Calculated properties

formula	system	functional	remark	result
N on O's site with added H near the interface of amorphous Al2O3 on β-Ga2O3(-201)	1.1 Å into the β-Ga2O3 from interface 1	HISS	one site in one model; the passivant doesn't stay bonded at the defect; includes a wider rearrangement of the stack; the same calculation in HSE06 missed its lab check	ε(+2/0) − E_VBM(β-Ga₂O₃) 2.31 eV
(V_O + N) near the interface of β-Ga₂O₃(2̄01) with overlying amorphous SiO₂	site 1.0 Å deep in the β-Ga₂O₃ layer from interface 1	r²SCAN	one site in one model; a metastable level in HSE06; the defect moves or rebonds away from this site; includes a wider rearrangement of the stack; the same calculation in HSE06 missed its lab check	ε(+3/+2) − E_VBM(β-Ga₂O₃) 1.58 eV